Simulation summary

Within r²SCAN, orthorhombic NiP (space group Cmc2_1) is found to have a density of 6.01 g/cm³, an energy above competing phases of 24 meV/atom, a cohesive energy of 4.48 eV/atom and a states at Fermi level of 0.27 per eV per atom. tetragonal SrLaPd2As2O2 (space group P4mm) was studied in r²SCAN, where its net moment equals 0.0 μB per atom.